Calculated properties

compound; symmetry; system; theory; lowest empty d level relative to the conduction band minimum (G0W0 on top of r²SCAN) [eV]
hexagonal InFeO₃; -; start: r²SCAN; spin-polarised G0W0 from r2SCAN; 0.00
vanadium monoxide; No. 59; start: r²SCAN; spin-polarised G0W0 from r2SCAN; 0.12
V₂HfO₆; No. 12; start: r²SCAN; spin-polarised G0W0 from r2SCAN; 0.00
CrFeTeO₆; No. 102; start: r²SCAN; spin-polarised G0W0 from r2SCAN; 0.00
SrCu3Sn4O12; Im-3; start: r²SCAN; spin-polarised G0W0 from r2SCAN; 0.76
inverse trirutile WCr₂O₆; -; start: r²SCAN; spin-polarised G0W0 from r2SCAN; 0.00
NiTeO3; Pnma; start: r²SCAN; spin-polarised G0W0 from r2SCAN; 0.00
Mg3NiO4; Pm-3m; start: r²SCAN; spin-polarised G0W0 from r2SCAN; 0.00
Rh₂Mn₂MgO₈; No. 44; start: r²SCAN; spin-polarised G0W0 from r2SCAN; 0.00
FeCuO₃; No. 148; start: r²SCAN; spin-polarised G0W0 from r2SCAN; 0.00